Calculated properties

Within PET-MAD-S 1.6 (machine-learned potential), CdSnAsSb in I212121 is found to have a formation energy per atom of -0.1 eV atom⁻¹.
Within TM, CdZn4Se2Te3 in R3m (remark: doubtful: it includes the strain energy of another functional's geometry) is found to have a formation energy per atom of -0.4 eV atom⁻¹.
Within PBEsol, CuPdHf2 in P4/mmm is found to have a formation energy per atom of -0.4 eV atom⁻¹.
Within rMS-RPBEl, Ti10B5CSi4 in Pm (remark: doubtful: it includes the strain energy of another functional's geometry) is found to have a formation energy per atom of -0.5 eV atom⁻¹.
ScGa3Al3N7 in R3m was studied in HSE06 (remark: doubtful: it includes the strain energy of another functional's geometry), where its formation energy per atom equals -0.9 eV atom⁻¹.
Within rev-vdW-DF2, SnZrS3Se in Cm is found to have a formation energy per atom of -1.0 eV atom⁻¹.
CuAs7PS7Br in P21/c was studied in r²SCAN+D3(BJ), where its formation energy per atom equals -0.3 eV atom⁻¹.
Within rSCAN, Be2SiGePSbAs2 in P1 (remark: doubtful: it includes the strain energy of another functional's geometry) is found to have a formation energy per atom of -0.2 eV atom⁻¹.
Within r2SCAN, GaBi3O6 in P21/c is found to have a formation energy per atom of -1.4 eV atom⁻¹.
Within HSE06, In2Te in Cmcm (remark: doubtful: it includes the strain energy of another functional's geometry) is found to have a formation energy per atom of -0.2 eV atom⁻¹. Measurements on In2Te (phase not stated) find a formation enthalpy of -19 kcal/mol, or -0.275 eV/atom (298 K).
ordered TaSe0.25S1.75 in Pm was studied in PET-MAD-S 1.6 (machine-learned potential) (remark: doubtful: it includes the strain energy of another functional's geometry), where its formation energy per atom equals -1.2 eV atom⁻¹.
Within HSE06, Ni3Ti5 in Im-3m is found to have a formation energy per atom of -0.1 eV atom⁻¹.